roquesite (copper indium disulfide)
functional: rSCAN
remark: doubtful: the gap is so narrow that the bands may be inverted
hole mass (harmonic mean over directions): 0.160 m_e
lab value: hole mass = 1.3 m_e (roquesite, Hall effect)